DFT results

Compound & Symmetry & Theory & Mean distance from Sn to its 5 nearest neighbours [Å] \\
\hline
Y$_2$Mn$_4$SnSi$_3$ & Amm2 & r2SCAN & 2.603 \\